Computed values

InGeBi (Pnma) by r2SCAN => cell volume per atom 26 Å³/atom
GaBP2 (P3m1), -1.6% biaxial strain in the (11-20) plane by r2SCAN => a 3.473 Å, c 11.65 Å, theoretical density 3.845 g cm⁻³, average nearest-neighbour interatomic distance 2.078 Å, shortest Ga–neighbor distance in the first coordination shell 2.227 Å, longest center-to-vertex distance in the Ga coordination polyhedron 2.308 Å
TaRh (Pmma) by HSEsol => cell volume per atom 15 Å³/atom
ordered NbS0.25Se1.5Te0.25 (Cm) by rev-vdW-DF2 => cell volume per atom 22 Å³/atom
Ti4FeNi3 (P4/mmm), on the lattice of Ti4FePd3 by TM => calculated E_g 0.0 eV
D019 Co3Mo (P63/mmc) by AM05 => N(E) within ~0.2 eV of E_F 0.892 states/eV per atom, spin polarization P close to the Fermi level 3.08 %, largest local spin magnetic moment μ_spin 0.254 μ_B
La2MnIr4As3 (P-4m2) by PBEsol (remark: not the ground state) => net magnetic moment μ 0.2 μB per atom
Ca3FeRuS8 (R3m) by PBEsol => net magnetic moment μ 0.3 μB per atom
CoPdNi4 (C2/m), +3% uniaxial strain along [100], other dimensions held by HSE06 (remark: doubtful: the cells may be in different spin or electronic states, so their differences needn't come from the stated change) => N(E) within ~0.2 eV of E_F 0.232 states/eV per atom, spin polarization P close to the Fermi level -7.15 %, largest local spin magnetic moment μ_spin 2.136 μ_B
K2PbCl4 (potassium tetrachloroplumbate(II)) (C2/m) by HSE06 => calculated E_g 4.4 eV
LaAu2InO4 (C2/m) by GW (G₀W₀@r2SCAN) => calculated E_g 2.7 eV
Sc2MnCuGe4 (Amm2) by LDA => net magnetic moment μ 0.1 μB per atom
TiVWCo9 (R3m), -1.2% biaxial strain in the (11-20) plane by PBEsol => N(E) within ~0.4 eV of E_F 1.083 states/eV per atom, strain energy per atom 5.357 meV per atom, half-trace of the in-plane stress tensor (compression negative) -6.670 GPa
Ac2HfN2S2 (I4/mmm), +1.5% uniaxial strain along [001] by r2SCAN => CBM effective mass 0.42 m_e
Cu2ZnSiSe2Te2 (C2) by r2SCAN => calculated minimum vertical band gap 0.715 eV
C16H12Se2 (P2_1) by SevenNet-l3i5+D3(BJ) (machine-learned potential) => cell volume per atom 11 Å³/atom
Sb2O2Se (Immm), at 2 GPa by PBEsol => calculated E_g 0.0 eV
Zr6Ge2N (P-31m) by SevenNet-0 (machine-learned potential) => C11 102.8 GPa, C12 110.6 GPa, C13 94.52 GPa, C33 150.4 GPa, C44 32.40 GPa
Sc2OS2 (P4/nmm), +3.6% biaxial strain in the (001) plane by PBEsol => N(E) within ~0.2 eV of E_F 0.206 states/eV per atom, strain energy per atom 27.36 meV per atom, half-trace of the in-plane stress tensor (compression negative) 6.878 GPa
CTe2 (P42/mnm), at 0.5 GPa by r2SCAN+D3(BJ) => cell volume per atom 34 Å³/atom
ZrGa2F8 (C2/m), on the lattice of TiGa2F8 by HSE06 => average nearest-neighbour interatomic distance 1.964 Å, ⟨d_NN⟩ (Zr site, 6-fold coordination) 1.998 Å
Mg2CdZnTe4 (C2) by LDA (remark: doubtful: it includes the strain energy of another functional's geometry) => E − E(P-4m2 ordering) -3.928 meV per atom
YOI (R-3m) by MS-B86bl => calculated E_g 2.5 eV
Tl2PdF3Br (Amm2) by r2SCAN => cell volume per atom 22 Å³/atom
MoZrN2 (P-6m2) by MS-PBEl (remark: doubtful) => mean Fermi speed 2.693 10⁵ m/s
Pt2In (P6_3/mmc), at 10 GPa by r2SCAN => dilatation ΔV/V -4.584 %
ordered Hf0.5Zr0.5Fe2 (P-3m1) by LDA => N(E) within ~0.4 eV of E_F 1.113 states/eV per atom, spin polarization P close to the Fermi level -11.31 %, largest local spin magnetic moment μ_spin 1.681 μ_B
Mg3Mn3Se2Te4 (P3m1) by MACE-MPA-0 (machine-learned potential) => C44 9.64 GPa, Poisson's ratio from the Hill-averaged bulk and shear moduli 0.356, v_L (polycrystal) 3.645 km/s, polycrystalline shear wave velocity 1.725 km/s, θ_D from elastic constants 183.5 K
PtSe5SF2 (P1) by HSE03 => calculated E_g 1.5 eV
Eu (europium) (P6_3/mmc) by PBEsol => calculated E_g 0.0 eV [experiment: Eu (phase not stated): band gap 0 eV (metallic, no gap)]
ordered Al2Zr0.5Hf0.5O5 (Amm2) by SCAN => calculated E_g 5.4 eV
MgZnPb (P6_3/mmc) by r2SCAN+SOC => heat of formation 0.1 eV/atom